Computed values

A surface Ti atom (bonded to 5 O, and to C of the adsorbate; 0.9 Å below the adsorbate-free surface's top heavy atom) beside the adsorbed product of the step ZnEt2 → ZnEt* + Et* on clean (110) face of TiO2 in the rutile structure (coverage 0.87 per nm²) was studied in r2SCAN on r2SCAN+rVV10 geometries (remark: the product may have lower forms), where its Bader charge on Ti in the ground state equals 2.19 e. Within LAK on r2SCAN geometries, an In atom (bonded to 6 O; 3.49 Å from the defect) at an O vacancy holding one H (charge -1; as H on metal; the missing O was bonded to 4 In; nearest metals In at 2.1 Å, In at 2.2 Å, In at 2.3 Å, In at 2.4 Å and Ga at 2.7 Å) in amorphous In-Ga oxide (In:Ga = 2:1) (remark: such values missed their lab check, which had only other elements; a learned potential made the glass; it may ionize in a larger cell; metals trap two of the electrons, and in HSE06 such forms are almost never as stable as charge +1; the sign means little, as η is near 1) is found to have an indium-115 quadrupolar coupling C_Q of -94 MHz. Within RPBE, hexagonal dipalladium silicide (Pd2Si) (space group P-62m, hexagonal) (Fe2P-type structure, in tension along [10-10], other stresses relaxed) (remark: the structure may change to another form before the highest stress; past the first instability in r2SCAN) is found to have a true stress at 30% tensile strain of 10.5 GPa, a true stress at 32.5% tensile strain of 10.6 GPa, a true stress at 35% tensile strain of 10.8 GPa, a true stress at 37.5% tensile strain of 11.1 GPa, a true stress at 40% tensile strain of 11.3 GPa and a true stress at 42.5% tensile strain of 11.5 GPa. The reaction Ge-Se + HF → Ge-F + H-Se of one molecule with one Ge-Se bond in a-GeSe (at one 2.4 Å bond picked for a low product, with the attacked Ge bonded to 4 Se, and the leaving Se to 2 Ge at an angle of 94° to the bond) was studied in r2SCAN on r2SCAN+rVV10 geometries (remark: the same calculation in r2SCAN+rVV10 missed its lab check on reaction energies; a learned potential made the glass), where its energy of the product minus that of the free molecule plus the empty glass equals -0.13 eV. gaseous nacnac (name: the neutral radical of the N,N'-dimethyl-2,4-pentanediiminato ligand) was studied in CCSD(T)//ωB97X-D3(BJ) (remark: not checked against measurements), where its vertical IP equals 7.73 eV, its adiabatic ionization energy (rearranged cation) equals 4.48 eV, its vertical electron affinity equals 1.33 eV and its vertical electron detachment energy of the anion equals 1.91 eV. the product complex of the gas-phase ligand exchange Mo((CH3)3CN)2(N(CH3)2)2 + SiH2Cl2 → MoH((CH3)3CN)2(N(CH3)2) + SiHCl2N(CH3)2 (singlet) was studied in ωB97X-D3(BJ), where its Si–N distance (bond formed in the reaction) equals 1.84 Å and its Mayer bond order (MBO) of the Si–N bond created during the reaction equals 0.81. Within rev-vdW-DF2, an ordered monolayer of the sulfonic acid C4H10O3S (R-SO3H → RSO3* + ½ H2, R = butyl) on bare (110)-oriented tantalum surface (3.72 molecules per nm², 2 per cell) (remark: this kind of calculation missed its lab check) is found to have a molecular layer thickness, taken as the vertical distance from the uncoated surface's top atom to the layer's top atom, H not counted of 6.1 Å. A surface Rh atom (bonded to 9 Rh, and to C and Al of the adsorbate; 0.2 Å above the adsorbate-free surface's top heavy atom; one of 2 alike) beside the adsorbed product of the step AlMe3 → AlMe2* + Me* on bare Rh(111) (coverage 1.01 per nm²) was studied in r2SCAN ΔSCF on r2SCAN+rVV10 geometries (remark: its lab check passed, but had no case like this; the product may have lower forms), where its Rh 3d5/2 BE (vs. EF, one-point calibration to experiment) equals 307.18 eV, its Rh 3d5/2 core-level shift with respect to the substrate line equals -0.04 eV, its initial-state Rh 3d5/2 chemical shift referenced to the substrate signal equals -0.31 eV and its Rh 3d5/2 XPS shift due to final-state effects, measured from the substrate's own peak equals 0.27 eV.